{"compound": "Au3Pt3Ir3Ni", "space_group": "R-3m, rhombohedral", "method": "DFT (r2SCAN)", "magnetic moment [μB/atom]": 0.00}
{"compound": "Ni2Mn2Th5N9", "space_group": "I4/mmm", "system": "(114) surface", "method": "r2SCAN+rVV10", "work function φ [eV]": 2.74}